First-principles data

Zr4C3O (space group Pm-3m) by DFT-HSE06 -> V/N 13 Å^3/atom
Cu6MoNb (space group P4/mmm, no. 123) by MACE-MPA-0 (machine-learned potential) -> lowest Γ-point phonon frequency excluding acoustic modes (imaginary reported as negative) -55.03 1/cm
La4SeS3F4 (space group Fmm2, no. 42) by DFT-PBEsol -> compression modulus 93 GPa
SnAlSe3 (space group P-31m, no. 162), on the lattice of InSnSe3 by HSE12s -> theoretical band gap E_g 0.6 eV
MoPt3Al2 (space group P4/mmm), on the lattice of MoRh3Al2 by DFT-PBEsol -> mean density of states in a window of roughly ±0.2 eV centred on E_F 0.612 states/eV per atom
Nb4Zr4SiGe3 (space group I4mm, no. 107) by PBEsol+DMFT -> maximum PM-phase persistent d-shell moment 0.098 μB, largest unscreened (instantaneous) d-shell local moment 1.712 μB, quasiparticle mass enhancement 1.047
V2HfC (space group Cmmm, no. 65) by PBEsol+DMFT -> maximum PM-phase persistent d-shell moment 0.181 μB, largest unscreened (instantaneous) d-shell local moment 1.813 μB, quasiparticle mass enhancement 1.179
γ-InSe, +4.5% shear strain between [1-100] and [0001] by PET-OMAD-S+D3(BJ) (machine-learned potential) -> strain-induced change in total energy 2.849 meV per atom, shear stress 0.777 GPa
LiO2Cl (space group Cmcm, no. 63), at 3 GPa by DFT (LDA) -> theoretical band gap E_g 2.1 eV
ZrYC2 (space group P4/mmm, no. 123) by DFT-PBEsol -> mean density of states in a window of roughly ±0.2 eV centred on E_F 0.421 states/eV per atom, mean carrier speed at the Fermi energy 6.288 10⁵ m/s, Voigt–Reuss–Hill shear modulus 115.5 GPa, E_Hill 285.4 GPa, second-order elastic constant C11 323.6 GPa, second-order elastic constant C12 123.0 GPa
ZnHgCd3STe4 (space group Cm, no. 8) by Stillinger-Weber (force field) -> polycrystalline shear wave velocity 1.788 km s⁻¹, θ_D from the mean sound velocity 190.3 K
ordered W0.25Mo0.75 (space group Immm, no. 71) by DFT-r2SCAN -> mean density of states in a window of roughly ±0.2 eV centred on E_F 0.513 states/eV per atom, mean carrier speed at the Fermi energy 7.384 10⁵ m/s, direction-averaged ω_p 8.002 eV, ρ × λ (directional average) 7.040 10⁻¹⁶ Ω m²
GaInMgTe4 (space group I-4, no. 82) by PET-OMat-S (machine-learned potential) -> Voigt–Reuss–Hill shear modulus 12.96 GPa, E_Hill 32.51 GPa, second-order elastic constant C11 32.77 GPa, second-order elastic constant C12 16.97 GPa, second-order elastic constant C13 16.56 GPa, second-order elastic constant C33 32.95 GPa
Sn3CuO4 (space group Amm2, no. 38) by r2SCAN+rVV10 -> V/N 17 Å^3/atom
Ta2Nb2CN3 (space group Amm2) by DFT-PBEsol -> V/N 11 Å^3/atom
ε-FeSi (space group P2_13, no. 198), +1% biaxial strain in the (001) plane by DFT-r2SCAN -> ρ_calc 6.436 g/cm³, nearest-neighbor distance averaged over all atoms 2.264 Å, minimum distance from Fe to its nearest neighbors 2.264 Å, maximum first-shell Fe–neighbour separation r_max 2.721 Å, out-of-plane strain ε_⊥ for the (001) orientation -0.624 %; vs experimental value: unstrained FeSi (cubic, P213): density = 6.1 g/cm³ (298 K)
AlInNi2Pd2Ti2 (space group P-4m2, no. 115) by DFT-r2SCAN -> ΔH_f -0.6 eV/atom
PdTiGeSi (space group Pmn2_1, no. 31) by DFT-r2SCAN -> ΔH_f -0.4 eV/atom
Cd3HgSTe3 (space group R3m, no. 160) by DFT-r2SCAN -> lowest Γ-point phonon frequency excluding acoustic modes (imaginary reported as negative) 19.10 1/cm
In3Ga2P3Sb2 (space group R3m), +1% uniaxial strain along [1-100] by DFT-PBEsol -> strain-induced change in total energy 0.628 meV per atom, σ (uniaxial, tension positive) 0.759 GPa
BaCdF4 (space group Cmc21), on the lattice of BaMgF4 by DFT-r2SCAN -> theoretical band gap E_g 5.0 eV
Pb2AgLiI6 (space group R3, no. 146), at 8 GPa by DFT-r2SCAN -> relative volume change -20.25 %
TaAlPb2O6 (space group Fm-3m, no. 225) by GAM (remark: without LO-TO splitting) -> maximum zone-center phonon frequency (no LO-TO splitting) 763 1/cm
Nb4Mo3Ir (space group Pmmm) by DFT-PBEsol -> theoretical band gap E_g 0.0 eV